DFT results

When the strontium rhodium tantalum oxide Sr<sub>2</sub>RhTaO<sub>6</sub> [I4/m, #87] is calculated with GW (G0W0 from r2SCAN), the computed lowest direct bandgap is 3.01 eV, the quasiparticle residue at the top of the valence band is 0.75, the Z(CBM) is 0.77, the computed electronic band gap E<sub>g</sub> with SOC included is 2.95 eV and the computed E<sub>g</sub>^dir (with SOC) is 2.95 eV.
When PdCuAu2 [P4/mmm] is calculated with DFT (r2SCAN), the Pd 4d orbital occupancy per atom is 9.5, the occupied Pd 4d band center relative to the Fermi level is -2.13 eV, the Cu 3d orbital occupancy per atom is 9.8, the occupied Cu 3d band center relative to the Fermi level is -2.41 eV, the Au 5d orbital occupancy per atom is 9.7 and the occupied Au 5d band center relative to the Fermi level is -4.37 eV.
We ran DFT (r2SCAN) on intermetallic PdBi [P2<sub>1</sub>/c, #14] and found that its elastic constant C<sub>11</sub> is 140 GPa, its elastic constant C<sub>12</sub> is 85.4 GPa, its elastic constant C<sub>13</sub> is 77.3 GPa, its elastic constant C<sub>22</sub> is 133 GPa, its elastic constant C<sub>23</sub> is 74.8 GPa and its elastic constant C<sub>33</sub> is 138 GPa.
When intermetallic SrAgIn<sub>3</sub> [I4mm, #107] is calculated with DFT (r2SCAN), the resistivity × MFP, worst axis is 17.0 ×10⁻¹⁶ Ω m².
When the actinium gold zinc silicide Ac<sub>2</sub>Au<sub>4</sub>ZnSi<sub>3</sub> [P-4m2, #115] is calculated with DFT (r2SCAN), the reflectance at a wavelength of 450 nm is 50 %, the reflectance at a wavelength of 550 nm is 48 %, the reflectance at a wavelength of 633 nm is 46 % and the reflectance at a wavelength of 650 nm is 46 %.
When Li4La3Ge4 [Immm] is calculated with DFT (r2SCAN), the ΔH<sub>f</sub> is -0.8 eV atom⁻¹.
When C<sub>17</sub>H<sub>17</sub>N<sub>3</sub>O<sub>2</sub> [Pc, #7] is calculated with r2SCAN+rVV10, the hole mass along the b-axis is 2.7 m_e and the hole effective mass at 11° from the c axis is 44 m_e.
When the platinum rhodium oxide PtRhO<sub>4</sub> [P2/m, #10] is calculated with DFT (r2SCAN), the CIE 1976 lightness is 60, the CIELAB a* is 0.00, the CIE b* is -6 and the chroma C* is 6.